Simulation summary

With DFT-r2SCAN, we obtain for CeNiGa [P-62m] a net spin moment of 0.00 Bohr magnetons per atom.
Calculations on Mn3Fe2SiC [Cmcm] with DFT-r2SCAN yield a net spin moment of 0.00 Bohr magnetons per atom.
Calculations on CaGeTe2 [R-3m] with r2SCAN+rVV10 yield a net spin moment of 0.00 Bohr magnetons per atom.
With DFT-PBEsol, we obtain for Sc6MnBi2 [P-62m] a net spin moment of 0.00 Bohr magnetons per atom.
Calculations on SrTi4O9 [Pmmn] with DFT-r2SCAN yield a net spin moment of 0.00 Bohr magnetons per atom.
With r2SCAN+U, we obtain for TlCrAsO6 [C2] (remark: the magnetic order is undecided) a net spin moment of 0.22 Bohr magnetons per atom.
With DFT-r2SCAN, we obtain for AgGa2AsSe2 [I-4m2] a net spin moment of 0.00 Bohr magnetons per atom.
Calculations on Fe3Ni5 [Cmmm] with DFT-r2SCAN yield a net spin moment of 1.55 Bohr magnetons per atom.
With r2SCAN+rVV10, we obtain for Rb2SiAs2 [Ibam] a net spin moment of 0.00 Bohr magnetons per atom.
With r2SCAN+U, we obtain for AcFeO3 [Pm-3m] a net spin moment of 0.00 Bohr magnetons per atom.
With HSE06+D3, we obtain for HgZnTeS [R3m] a net spin moment of 0.00 Bohr magnetons per atom.
With r2SCAN+rVV10, we obtain for CsAg3Te2 [C2/m] a net spin moment of 0.00 Bohr magnetons per atom.